According to optB88-vdW, NaLaTi2O6 in No. 146 (remark: doubtful) has an effective mass of electrons of 0.85 m₀.